compound  space group  functional  result
SrCdHfSnO6  R3, no. 146  a calculation of effective masses (r²SCAN on HSE06's structure, without spin-orbit coupling)  hole mass in the lightest direction 2.92 mₑ; hole mass in the heaviest direction 4.96 mₑ; holes' distance to the next band at their edge 0.11 eV; electrons' least distance to the next band, among the states near their edge 2.82 eV; holes' least distance to the next band, among the states near their edge 0.00 eV
LiPHF5  P1, no. 1  r²SCAN  density 2.57 g/cm³; energy above competing phases 29 meV/atom; cohesive energy 3.97 eV/atom